compound, space group, method, remark, energy relative to the composition-weighted average of WSiC2 and WTiC2 in their P3m1 forms [meV atom⁻¹]
W3TiSi2C6, P31m, rSCAN, doubtful: it includes the strain energy of another functional's geometry, 217.8